At the DFT (LDA) level, NaLi2AuI4 [I-42m, #121] shows a volume of 33.0 Å³/atom.
At the rev-vdW-DF2 level, MgTiCuZn [F-43m, #216] shows an enthalpy of formation of -0.10 eV per atom.
According to DFT-HSE06, CsAuMgTe2 [Cmme] (-1.5% biaxial strain in the (010) plane) has a d_max from Te to its first coordination shell of 2.826 Å and an out-of-plane strain normal to (010) of 1.206 %.
According to MACE-MPA-0 (machine-learned potential), MoNi2 [C2/c, #15] has a wavenumber of the lowest-lying optical phonon at the Brillouin zone centre (negative if imaginary) of 103.8 cm^-1.
According to DFT-HSE06, NaLi2BiBr6 [R3, #146] has a unit cell dimension a of 7.137 Å, a cell length c of 19.46 Å, a density of 4.207 g cm⁻³ and an average distance from each atom to its closest neighbor of 2.729 Å.
According to optB86b-vdW, In5AlSb6 [P-4m2, #115] (remark: doubtful: it includes the strain energy of another functional's geometry) has an enthalpy of formation of -0.06 eV per atom.
At the RS-DDH level, BaSWO6 [P3, #143] shows a computed smallest valence-to-conduction band gap at the same k-point of 5.840 eV.
At the PET-OMat-S (machine-learned potential) level, PtNi2Ga [P4/mmm] shows an enthalpy of formation of -0.37 eV per atom.